formula	space group	theory	remark	alloy formation enthalpy from the F-43m parent compounds BN and InN [meV per atom]
InBN2	P-4m2, no. 115	PET-MAD-S 1.6 (machine-learned potential)	doubtful: the cell and its end members may not have kept one structure	649.7